Calculated properties

We ran r²SCAN+rVV10 on the bismuth mercury sulfide Bi2HgS4 in C2/m and found that its E_f is -0.36 eV atom⁻¹. We ran DFT (PBEsol) on SrGa2 intermetallic in Imma and found that its magnetic moment per atom is 0.00 μB per atom. When the cesium potassium copper chloride Cs3KCuCl5 in P4mm is calculated with rev-vdW-DF2, the magnetic moment per atom is 0.00 μB per atom. When Li3 Mg2 Sb1 Te2 in I-4m2 (anion: Te) is calculated with DFT (r2SCAN), the ΔE_hydrolysis (to H2Te) is -0.64 eV per H₂O. We ran VASP (PBEsol) on GaP doped with zinc to 2×10¹⁶ cm⁻³ and strained by +0.6% and found that its binding energy (BE) is 49.1 meV and its root mean square (RMS) radius is 2.31 nm. When the thallium copper sulfide TlCuS in P4/nmm is calculated with HSE06+D3, the magnetic moment per atom is 0.00 μB per atom. When Cl1 Li3 O1 in Pm-3m (ion: Li, by: vacancy, directions: 3) is calculated with r²SCAN (on a learned potential's structures, which DFT didn't relax again where its forces were small, with any size correction from that potential's own relaxations), the migration barrier Em for 3D Li diffusion by the vacancy mechanism is 0.34 eV. When RbNi3Sn5 intermetallic in P6/mmm is calculated with DFT (PBE), the E_f is -0.21 eV atom⁻¹. When the zirconium aluminum carbide ZrAl2C2 in P63/mmc is calculated with DFT (r2SCAN), the calculated band gap is 0.00 eV. We ran DFT (r2SCAN) on K2CdI2F2 in I4/mmm and found that its hole effective mass in the heaviest direction is 14.32 mₑ, its vertical energy spacing from the valence band edge to the next band below is 0.00 eV, its closest approach in energy of the next band to the lowest conduction band in the vicinity of the CBM is 3.06 eV and its minimum splitting between the top two valence bands near the VBM is 0.00 eV. When LuAc2Mg intermetallic in Fm-3m is calculated with DFT (r2SCAN), the E_f is 0.03 eV atom⁻¹. When BN: monolayer hexagonal BN with 2 B and 2 O added, and 1 N removed, structure c89ad5 is calculated with our DFT code (PBEsol), the ΔE vs. initial structure is -3.08 eV. We ran DFT (r2SCAN) on SrFe2As2 in I4/mmm and found that its E_f is -0.64 eV atom⁻¹. We ran RPBE on the (103) surface of YPd2Ge2 in I4/mmm and found that its adsorption energy of intact H2 (RPBE) is -0.08 eV. We ran r²SCAN+rVV10 on NbO2Br in Pmn21 and found that its cell volume per atom is 20.6 Å^3/atom. When B2 K1 O6 Sb1 in R-3 is calculated with DFT (r2SCAN), the magnetic moment per atom is 0.00 μB per atom. When C1 I1 Y1 in C2/m is calculated with r²SCAN+rVV10, the E_f is -1.06 eV atom⁻¹. When scheelite SrWO4 in I41/a is calculated with DFT (r2SCAN), the cell volume per atom is 14.7 Å^3/atom. When Si5Ge3/Ge at −1.2% strain is calculated with DFT (PBEsol), the magnitude of the lattice strain in the barrier layer is 1.49 %. We ran r²SCAN+rVV10 on the gold lead germanide AuPbGe in P63mc and found that its magnetic moment per atom is 0.00 μB per atom. When GaSb, doped with 10^18.5 cm⁻³ Si, grown at 400 °C with anion share 0.67 is calculated with HSE (33% exact exchange) defect and phase energies with PBEsol corrections in mass action, the log10 of the solubility limit in cm⁻³ is 17.84 and the dopant supersaturation is 0.159 eV. When Tl knocked out of AlAs at +2.5% strain is calculated with VASP (LDA), the minimum electron energy for atomic displacement is 613 keV, the Frenkel defect energy is 5.62 eV, the energy barrier for return is 0.104 eV and the relaxation volume Ω_rel of the pair is 0.472 Å³. We ran r²SCAN+U on a neutral O-site vacancy (VO) in strontium manganese oxide Sr8Mn8O21 in P2/m and found that its net magnetic moment of the vacancy supercell relative to the pristine supercell is 0.00 μB. When PtAl3 intermetallic in Pnma is calculated with DFT (r2SCAN), the theoretical density is 7.04 g/cm3, the decomposition energy ΔEd (compound minus competing phases) is 35 meV per atom, the atomization energy per atom is 4.81 eV atom⁻¹ and the DOS at the Fermi level is 0.25 per eV per atom.